First-principles data

Mg₄Cd₄Se₃S₅ in #115, (100) surface by DFT (r2SCAN) (remark: perhaps lowered by a distortion) → surface energy 0.54 J/m2
Cs₂NaCaH₅ in #107, (101) surface by r2SCAN+rVV10 → surface energy 0.24 J/m2
Zr₄Mn₃Fe₃CoRu in #156, (101̄0) surface by DFT (r2SCAN) → surface energy 2.02 J/m2
Y₇Ga₁₆Sb in #38, (120) surface by DFT (r2SCAN) → surface energy 0.94 J/m2
ordered Cd₀.₇₅Zn₀.₂₅O in #31, (001) surface by DFT (r2SCAN) → surface energy 0.77 J/m2
NaLiTlMgSbSe₄ in #160, (0001) surface by r2SCAN+rVV10 (remark: may be polar) → surface energy 0.66 J/m2
Li₂Ni₂Ga₃ in #160, (011̄8) surface, spin polarization neglected by DFT (r2SCAN) → surface energy 0.84 J/m2
Ra2InPaO6 in P4/mmm, (201) surface by DFT (r2SCAN) → surface energy 1.20 J/m2
rhodium aluminide in #198, (110) surface by DFT (r2SCAN) → surface energy 2.28 J/m2
CdSc₄Hf(AsO₄)₆ in #44, (010) surface by DFT (r2SCAN) → surface energy 0.66 J/m2
Mn₄Ni₅Al₃ in #156, (112̄1) surface by DFT (r2SCAN) → surface energy 1.96 J/m2
Pd₄Sb in #166, (202̄5) surface by DFT (r2SCAN) → surface energy 1.15 J/m2
TiTa₂AlB₄ in #194, (0001) surface by DFT (r2SCAN) → surface energy 2.58 J/m2
SrCa₂Ti₂O₇ in #36, (010) surface by DFT (r2SCAN) (remark: perhaps lowered by a distortion) → surface energy 1.05 J/m2
LuAl3Te6 in P-31c, (20-21) surface by r2SCAN+rVV10 → surface energy 0.39 J/m2
LiFeIr₂ in #225, (100) surface by DFT (r2SCAN) → surface energy 2.37 J/m2
V12Co8ZnSi3 in R-3m, (02-21) surface by DFT (r2SCAN) → surface energy 2.61 J/m2
TiW2B4 in Immm, (112) surface by DFT (r2SCAN) → surface energy 2.54 J/m2
BaTiSb₂ in #122, (103) surface by r2SCAN+rVV10 (remark: perhaps lowered by a distortion) → surface energy 0.45 J/m2
CaHgSn in #186, (101̄3) surface by DFT (r2SCAN) → surface energy 0.74 J/m2
Ir₄Zn in #87, (231) surface by DFT (r2SCAN) → surface energy 2.43 J/m2
TlPa3O8 in P63/mmc, (0001) surface by r2SCAN+rVV10 (remark: may be polar) → surface energy 1.49 J/m2
BaCaSiO₄ in #62, (010) surface by DFT (r2SCAN) → surface energy 0.77 J/m2
Ag₄MgCd₈In₃Se₁₅I in #6, (111̄) surface by DFT (r2SCAN) → surface energy 0.37 J/m2
La2Tm3Ru2 in C2/c, (110) surface by DFT (PBEsol) → surface energy 1.07 J/m2
NaSr₂₃MnW₇N₃₂ in #8, (001) surface, spin polarization neglected by DFT (r2SCAN) → surface energy 0.72 J/m2
SbO(PO4) in C2/c, (100) surface by r2SCAN+rVV10 → surface energy 1.33 J/m2
Sb3Te2S2 in C2/m, (100) surface by r2SCAN+rVV10 (remark: perhaps lowered by a distortion) → surface energy 0.21 J/m2
BaCaScGaSnO₃ in #129, (201) surface by DFT (r2SCAN) → surface energy 0.76 J/m2
NiCu3 in Pm-3m, (100) surface, no spin by DFT (r2SCAN) → surface energy 1.99 J/m2
NaNi₂AlO₆ in #12, (001) surface, spin polarization neglected by r2SCAN+U+rVV10 → surface energy 0.58 J/m2
Pd₄Pt₂Au₃Bi in #139, (118) surface by r2SCAN+rVV10 → surface energy 1.53 J/m2